{"formula": "GdxY1−xTaO4 (x = 0.375)", "sg": "C2/c", "case": "random mixed crystal", "xc": "HSE06", "calculated VBM–CBM gap [eV]": 5.73}
{"formula": "Li2Pd (0001)", "sg": "P6/mmm", "case": "terminated by half a plane of Li, with Pd beneath", "xc": "r²SCAN", "shift of the outer Li atoms toward the vacuum, relative to the slab midplane [Å]": -0.19}
{"formula": "Rb4ThMo4O16", "sg": "C2/c", "case": "point defect F_O, 8f (0.18, 0.29, 0.08), growth conditions giving the lowest defect formation energy", "xc": "r2SCAN with HSE06 band edges", "formation energy at the VBM for charge state +1 [eV]": -2.59, "formation energy at the VBM for charge state 0 [eV]": 1.55, "formation energy at the VBM for charge state -1 [eV]": 6.78}
{"formula": "wurtzite CdS", "case": "point defect P_S", "xc": "r2SCAN+rVV10 with HSE06 band edges", "remark": "further charges may be stable", "(+3/0) thermodynamic transition level above the valence band edge [eV]": 0.34, "(+3/0) thermodynamic transition level below the conduction band edge [eV]": 1.89, "(0/−1) thermodynamic transition level above the valence band edge [eV]": 0.86, "(0/−1) thermodynamic transition level below the conduction band edge [eV]": 1.37, "lab value": "CdS (P63mc): defect level above the valence band = 600 meV (for P, acceptor), defect level above the valence band = 0.13 eV (for P, acceptor, activation energy, P-ion-implanted n-type CdS, residual damage)"}
{"formula": "topaz (Al2SiO4F2)", "case": "(100) slab, terminated by half a plane of O2F4, with 2 Al beneath", "xc": "r²SCAN", "E_surf [J/m^2]": 1.71}
{"formula": "Ti3Te2Se2", "sg": "C2/m", "case": "random mixed crystal", "xc": "r2SCAN+rVV10", "volume per atom [Å³/atom]": 22.3}
{"formula": "4H-SiC", "sg": "P63mc", "case": "F_i-B_Si complex", "xc": "r²SCAN", "remark": "B_Si–F_i can rearrange into a lower defect", "(0/−2) thermodynamic transition level above the valence band edge [eV]": 1.74}
{"formula": "α-ZnP2O6", "sg": "C2/c", "case": "point defect V_Zn, optimal growth conditions for forming the defect", "xc": "r2SCAN with HSE06 band edges", "defect formation energy at mid-gap [eV]": 0.65}